Simulation summary

LaAgAl4Ge2 [R-3m], neutral Ge vacancy, 32-atom cell; r2SCAN meta-GGA; electronic density of states near the Fermi level (within about 0.4 eV) 0.259 states/eV per atom